DFT results

SnTi6Sb (Pm-3, #200), tin-119 Mössbauer spectra by r2SCAN => Sn Mössbauer isomer shift with respect to CaSnO3 or SnO2 1.46 mm/s, Sn quadrupole splitting 0.00 mm/s